1. intermetallic Y$_{3}$Pd$_{2}$Al (space group P4/mmm): DFT (PBEsol) elastic tensor component C$_{33}$ 104.7 GPa, elastic tensor component C$_{44}$ 39.42 GPa, direction-averaged ω$_{p}$ 4.361 eV, Drude ħω_p (ab-plane component) 4.503 eV, free-carrier plasma energy in the c direction 4.061 eV, ρ$_{0λ}$ averaged over transport directions 13.78 10⁻¹⁶ Ω m²
2. ordered CaCu$_{2}$Se$_{1.5}$S$_{0.5}$ (space group Cm): PET-MAD-S 1.6 (machine-learned potential) E$_{form}$ -1.01 eV atom⁻¹
3. TaRuNiAl (space group P4mm): MACE-MPA-0 (machine-learned potential) (remark: doubtful: it relaxed to a cell whose proportions differ from the given one's by over 8%) elastic tensor component C$_{44}$ 86.82 GPa, Poisson's ratio (Voigt–Reuss–Hill average) 0.334, longitudinal acoustic velocity (polycrystalline average) 5.322 km s⁻¹, polycrystalline transverse sound velocity 2.654 km s⁻¹, Debye temperature derived from elastic moduli 367.2 K
4. In5As2Sb3 (space group Imm2), -4.5% biaxial strain in the (001) plane, other dimensions held: DFT (PBEsol) minimum optical phonon frequency ω$_{min}$ at the Γ point (imaginary modes negative) 12.83 cm^-1
5. LaRu2Ga2 (space group I4/mmm): HSE06 hybrid DFT E$_{form}$ -0.55 eV atom⁻¹
6. K$_{2}$OsO$_{2}$Br$_{2}$Cl$_{2}$ (space group Fmmm): r2SCAN meta-GGA (remark: doubtful: the cell and its end members may not have kept one structure) mixing enthalpy with respect to I4/mmm K$_{2}$OsO$_{2}$Cl$_{4}$ and I4/mmm K$_{2}$OsO$_{2}$Br$_{4}$ 1.514 meV atom⁻¹
7. B$_{2}$PSb (space group R3m): BEEF-vdW computed E$_{g}$^dir 0.931 eV
8. orthorhombic FeTe$_{2}$, pressure: 1.5 GPa: DFT (PBEsol) Debye temperature derived from elastic moduli 379.7 K